Compound, Symmetry, Case, Method, Result
Rb2Se5, C2/m, -, HSE06, calculated minimum direct energy gap 1.855 eV; hole effective mass (harmonic mean over directions) 0.571 m_0
YGaAl6N8, P-42m, "neutral N vacancy (next to 3 Al and 1 Ga), 32-atom cell, from the pure elements", MACE-MPA-0 (machine-learned potential), E_f 4.44 eV
Cs2AgCl (001), Cmcm, film thickness 9.8 Å, PBEsol, calculated minimum direct energy gap 0.247 eV
SrBiO3, R-3, -, PBEsol+D3, C44 33.51 GPa; Poisson's ratio (Hill) 0.327; longitudinal wave velocity of the polycrystalline aggregate 4.598 km s⁻¹; polycrystalline shear wave velocity 2.332 km s⁻¹; elastic Debye temperature θD 309.4 K